Simulation summary

DFT-HSE06 run on TiMo3Si2C6 (P3m1), B substituting for C (site 5 of 6), 1 in 24 (remark: doubtful: the cells may differ in a second way, such as a distortion that only some of them made, so their differences needn't come from the stated change) finished: D(E) averaged from about 0.4 eV below to about 0.4 eV above E_F = 0.283 states/eV per atom
DFT-r2SCAN run on HfTiSi4 (Pmma, no. 51) finished: D(E) averaged from about 0.4 eV below to about 0.4 eV above E_F = 0.250 states/eV per atom
PET-MAD-S 1.6 (machine-learned potential) run on La8As3P3N (R-3m, no. 166), V_As^×, 30-site supercell, all Δμ = 0 relative to the elemental phases (remark: doubtful: this method may have relaxed the cell to another structure than the given one) finished: ΔE_f = 4.3 eV
r2SCAN+SOC run on TiSbTe (100) surface (Immm, no. 71), 11.1 Å thick film finished: D(E) averaged from about 0.2 eV below to about 0.2 eV above E_F = 0.450 states/eV per atom
DFT-HSE06 run on MoNiSi (100) surface (Pnma, no. 62), 6.0 Å thick film finished: work function = 4.7 eV
SG4 run on Nb5MoSn2 (P-4m2, no. 115), V_Sn^×, 32-site supercell, all Δμ = 0 relative to the elemental phases (remark: doubtful: it includes the strain energy of another functional's geometry) finished: ΔE_f = 5.3 eV
DFT-PBEsol run on Ca2AgTeO6 (P1, no. 1), S_O (site 4 of 6), site fraction 1/18 (remark: doubtful: the result may have an error that comes from the set-up or the analysis) finished: average nearest-neighbor distance at the 4-coordinate dopant site = 2.572 angstrom
MACE-MPA-0 (machine-learned potential) run on GaAl2P2Sb (Cm, no. 8) finished: bulk elastic modulus = 75 GPa
DFT-PBEsol run on Sc4InGaN2 (P-6m2), (11-20) surface, 8.0 Å film finished: specific surface energy = 1.6 J/m^2
r2SCAN+rVV10 run on Hg3Zn5FeSe9 (Cm), close pair finished: total magnetic moment per cell = 8.014 μ_B, largest on-site spin moment = 3.454 μ_B
DFT-r2SCAN run on eta-Fe5Si3, Cu_Si, site fraction 1/12 finished: substitutional energy = 1.3 eV
DFT-PBEsol run on RbCsAu4AsP (F222, no. 22) (remark: doubtful) finished: absorption index k at 589 nm = 2.235
OFR2 run on LaRuIrGa2 (100) surface (I-4m2, no. 119), 8.7 Å thick film finished: calculated band gap E_g = 0.0 eV
HSEsol+SOC run on RuIrO4 (I41md), (110) surface, 11.2 Å film finished: D(E) averaged from about 0.2 eV below to about 0.2 eV above E_F = 0.328 states/eV per atom
DFT-HSE06 run on Ti2GaC (R3m, no. 160), N_C, site fraction 1/7 finished: substitutional energy = -1.8 eV
DFT-PBEsol run on CaNbO3 (R3c, no. 161), Fe_Ca, site fraction 1/6 (remark: doubtful) finished: substitutional energy = 5.3 eV
DFT-HSE06 run on Ga7As5Sb2 (P1, no. 1), O_i^×, supercell size: 28 atoms finished: calculated maximum gap around the Fermi energy = 0.865 eV, calculated occupied-unoccupied gap = 0.865 eV
DFT-r2SCAN run on CoAl5 (10-10) surface (P-3m1, no. 164), 7.3 Å thick film (remark: doubtful) finished: spin polarisation in the vicinity of the Fermi level = -3.38 %
DFT-PBEsol run on Ag3Cd2BiO6 (C2/m), (010) surface, 15.2 Å film finished: specific surface energy = 0.5 J/m^2
r2SCAN+D3(BJ)-ATM run on YbPtGe (Pnma) finished: D(E) averaged from about 0.4 eV below to about 0.4 eV above E_F = 3.648 states/eV per atom
DFT (LDA) run on NaCl-type PuBi (110) surface, 6.7 Å thick film (remark: not the ground state; doubtful: it includes the strain energy of another functional's geometry) finished: specific surface energy = 1.1 J/m^2
DFT-r2SCAN run on VIr3 (Pm-3m) finished: D(E) averaged from about 0.2 eV below to about 0.2 eV above E_F = 0.484 states/eV per atom, avg. Fermi velocity v_F = 5.198 10⁵ m/s
DFT-PBEsol run on LaY2RhPd2Sn3 (010) surface (Amm2, no. 38), 19.4 Å thick film finished: D(E) averaged from about 0.2 eV below to about 0.2 eV above E_F = 0.524 states/eV per atom
DFT-PBEsol run on AgHgSI (P212121), (010) surface, 11.3 Å film finished: calculated band gap E_g = 1.6 eV